First-principles data

At the DFT-LDA level, Ba substituting for Cs in CsMn2P2 [I4/mmm] (1 in 5) (remark: doubtful: it includes the strain energy of another functional's geometry) shows a substitution energy of -1.14 eV.

At the DFT (r2SCAN) level, tin at the gallium position (SnGa) in AlGa3P4 [P-43m, cubic] (1/12 substitution) shows a substitution energy of 2.16 eV.

According to DFT (r2SCAN), carbon at the nitrogen position (CN) (site 2 of 6) in Ga4ScAlN6 [Cm, monoclinic] (1/18 substitution) has a substitution energy of 4.29 eV.

According to DFT-LDA, Cd substituting for In (site 2 of 2) in In2GaSb3 [P3m1] (1 in 8) (remark: doubtful: it includes the strain energy of another functional's geometry) has a substitution energy of 0.55 eV.

According to MACE-MPA-0+D3(BJ) (machine-learned potential), Hg substituting for Al in InAlN2 [I-42d] (1 in 10) has a substitution energy of 6.49 eV.

At the MACE-MPA-0+D3(BJ) (machine-learned potential) level, sulfur at the tellurium position (STe) (site 2 of 3) in As2Te3 [C2/m, monoclinic] (1/18 substitution) shows a substitution energy of -0.17 eV.

At the revPBE level, aluminum at the silicon position (AlSi) in Ge5Si [I-4m2, tetragonal] (1/5 substitution) (remark: doubtful: it includes the strain energy of another functional's geometry) shows a substitution energy of 0.20 eV.

According to DFT (PBEsol), Sn substituting for In in Zr2InC MAX phase [P63/mmc] (1 in 8) has a substitution energy of -0.64 eV.

At the r²SCAN+rVV10 level, Fe substituting for V in AlB2-type VB2 [P6/mmm] (1 in 8) (remark: doubtful) shows a substitution energy of 2.52 eV.

At the DFT-LDA level, Sb substituting for Si in Mg2SnSiO6 [R3] (1 in 4) (remark: doubtful: it includes the strain energy of another functional's geometry) shows a substitution energy of 6.56 eV.

According to DFT (r2SCAN), bismuth at the tellurium position (BiTe) in Mg3Ag2Te4 [P-43m, cubic] (1/16 substitution) (remark: doubtful: it includes the strain energy of another functional's geometry) has a substitution energy of 2.40 eV.

At the rev-vdW-DF2 level, Zr substituting for Ta in TaNbCo6 [Fm-3m] (1 in 4) (remark: doubtful: it includes the strain energy of another functional's geometry) shows a substitution energy of 0.38 eV.

According to DFT (PBEsol), tin at the aluminum position (SnAl) in Sc2AlInN4 [P2/m, monoclinic] (1/4 substitution) has a substitution energy of 3.54 eV.

According to rVV10, boron on a lattice site (BC) (site 1 of 2) in hexagonal graphite (C) (+3% biaxial strain in the (0001) plane, 1/48 doping) has a substitution energy of 0.30 eV.

At the DFT (PBEsol) level, chlorine at the nitrogen position (ClN) in MoW2N3 [R32, rhombohedral] (1/12 substitution) (remark: doubtful: it includes the strain energy of another functional's geometry) shows a substitution energy of 5.03 eV.

According to DFT (PBE), phosphorus at the carbon position (PC) (site 2 of 2) in HfC [P63mc, hexagonal] (1/16 substitution) (remark: doubtful) has a substitution energy of 0.08 eV.